Calculated properties

We ran HISS on an O vacancy plus N close to the interface between monoclinic-phase HfO2(001) and amorphous SiO2 (2.5 Å from interface 1, on the monoclinic HfO2 side) (remark: one site in one model; includes a wider rearrangement of the stack; not checked against measurements) and found that its binding energy (positive if bound) relative to a free N atom (Fermi level at the VBM of monoclinic HfO2) is 5.28 eV.